Compound	Space group	System	Method	Remark	Result
Mg2Ni10As3P	C2, monoclinic	-	HSE	-	electronic density of states near the Fermi level (within about 0.4 eV) 0.384 states/eV per atom
PbHg3Te4	Pm, monoclinic	-	rMS-RPBEl	doubtful: a label or description may not fit the structure that was computed	electronic density of states near the Fermi level (within about 0.4 eV) 0.228 states/eV per atom
SnSi6CGe6	Cm, monoclinic	-	GFN1-xTB (tight binding)	-	electronic density of states near the Fermi level (within about 0.4 eV) 0.098 states/eV per atom
mu-Nb6Co7	R-3m, rhombohedral	under uniaxial strain of -2% in the [0001] direction	GGA-PBEsol	-	electronic density of states near the Fermi level (within about 0.4 eV) 1.212 states/eV per atom; spin polarization ratio near the Fermi energy -4.24 %; largest atomic spin magnetic moment 0.849 μB; strain-induced change in total energy 5.732 meV atom⁻¹; uniaxial stress (tension positive) -6.838 GPa